DFT results

| Compound | Space group | Theory | Remark | ΔH_mix relative to Pb₈Se₃Te₅ (P2/m) and Pb₈Se₃S₅ (P2/m) [meV/atom] |
|---|---|---|---|---|
| Pb8Se3Te2S3 | P2/m | LAK | doubtful: the cell and its end members may not have kept one structure | 34.57 |